With RPBE on rescaled r2SCAN geometries, we obtain for the C-C pair (interstitial C) in RuAl (Pm-3m) (CsCl type structure, 108-site supercell, 3.64 Å apart, sharing 1 host neighbour, each C beside 2 Al and 4 Ru) (remark: not checked against measurements) a binding energy (positive if they attract) of -0.132 eV.